First-principles data

NdPaN2Se (I4mm) by DFT-r2SCAN -> mean electron effective mass 1.70 electron masses
TbPSe4 (P-1) by r2SCAN+rVV10 -> mean electron effective mass 0.77 electron masses
Na4TlBr5 (Immm) by r2SCAN+rVV10 -> mean electron effective mass 1.10 electron masses
Cs3Sr2UO6 (C2/m) by r2SCAN+U -> mean electron effective mass 0.68 electron masses
C6H3ClF3NO (P21/c) by r2SCAN+rVV10 -> mean electron effective mass 29.00 electron masses
ordered CsI0.25Cl0.75 (Cmmm) by r2SCAN+rVV10 -> mean electron effective mass 0.41 electron masses
CuSn(SO4)2 (P-1) by DFT-r2SCAN -> mean electron effective mass 20.00 electron masses
KSbS3 (P21) by r2SCAN+rVV10 -> mean electron effective mass 0.74 electron masses
Ag5ClF4 (I4/m) by DFT-r2SCAN -> mean electron effective mass 0.39 electron masses
Na3AcPu2S6 (C2/m) by DFT-r2SCAN -> mean electron effective mass 49.00 electron masses
SmHCl2 (R3m) by r2SCAN+rVV10 -> mean electron effective mass 1.30 electron masses
PaI3Br (C2/m) by r2SCAN+rVV10 -> mean electron effective mass 11.00 electron masses
In2Mo2O7(SeO3)2·H2O (C2/c) by DFT-r2SCAN -> mean electron effective mass 4.40 electron masses
KYP2O6 (C2/c) by DFT-r2SCAN -> mean electron effective mass 1.10 electron masses
La3TcO7 (Cmcm) by DFT-r2SCAN -> mean electron effective mass 4.80 electron masses
CsNaMoS4 (P21/m) by r2SCAN+rVV10 -> mean electron effective mass 1.40 electron masses
CaH2P2O7 (C2/c) by DFT-r2SCAN -> mean electron effective mass 0.54 electron masses
Ca5FeSi6O18 (P-1) by r2SCAN+U -> mean electron effective mass 1.70 electron masses
SmPtF7 (P21/c) by DFT-r2SCAN -> mean electron effective mass 8.90 electron masses
C4H6CdClN3O3S (P-1) by r2SCAN+rVV10 -> mean electron effective mass 3.10 electron masses
AgOsCl6 (P42/m) by DFT-r2SCAN -> mean electron effective mass 3.80 electron masses
Y-type hexaferrite BaZnFe6O11 by r2SCAN+U -> mean electron effective mass 2.60 electron masses
SrCaAuAs (F-43m) by r2SCAN+rVV10 -> mean electron effective mass 0.16 electron masses
LiMgPSe4 (I-4) by r2SCAN+rVV10 -> mean electron effective mass 0.83 electron masses